| crystal | symmetry | functional | magnetic moment per atom [μB per atom] |
|---|---|---|---|
| iridarsenite (iridium diarsenide) | No. 14 | HSE06 hybrid DFT | 0.00 |